First-principles data

At the r2SCAN level, substitutional copper on the aluminum site (CuAl) in alpha-Al2O3 in R-3c (most stable configuration of each charge state) (remark: the supercell may bias an open shell's anisotropy; not checked against measurements) shows a minimum principal component of the elastic dipole tensor, charge state -1, Fermi level at the valence band maximum (positive for expansion) of 1.4 eV, an elastic dipole tensor, middle principal component, q = -1, EF at VBM, positive if the defect expands the lattice of 9.9 eV and a largest principal value of the elastic dipole tensor in charge state -1 with the Fermi level at the VBM (positive for lattice expansion) of 13.4 eV. At the transition-state theory on ωB97M-V//r2SCAN+rVV10 level, aniline adsorbed on Si(100)-2×1 fully covered by H–Si–Si–NH2 dimers with the same orientation along the row (cell footprint 1.18 nm², gas pressure set to 10 Pa) (remark: not checked against measurements) shows a log10 of the equilibrium fractional coverage by the intact molecule at 250 °C, ignoring reactions of -7.0. According to r2SCAN+rVV10 + harmonic transition-state theory on rescaled rev-vdW-DF2 geometries and vibrations, migration of the B atom from a deeper site toward the Al-terminated (110) surface of Al3Ta (B areal density 1.4 nm⁻², from the energetically preferred site 2.15–5 Å below the surface to that in the top 2.15 Å) (remark: not checked against measurements) has a log10 of the rate coefficient in 1/s at 200 °C of -11.9, a log10 of the rate coefficient in 1/s at 300 °C of -7.5 and a log10 of the rate coefficient in 1/s at 400 °C of -4.4. According to rev-vdW-DF2, the band of the antisymmetric N-C stretch of CH3 bonded to N (mixed with the skeletal bend at Si bonded to two C and two N; rock of CH3 bonded to N; one mode per cell) at the reacting site after the step N-H* + SiMe3(NMe2) → N-SiMe2(NMe2)* + CH4 on β-Si3N4(0001) with 6.0 NH2 and 6.0 NH per nm² (1.5 nm² cell) (remark: the product may have lower forms) has a mean bond distance of the stretching bonds of 1.457 Å.